orthorhombic CaPdIn2 in Cmcm, No. 63; DFT-r2SCAN; computed band gap: 0.00 eV
monoclinic Ta11WSi24(11-1) surface in C2, No. 5; DFT-r2SCAN; surface energy: 2.13 J/m2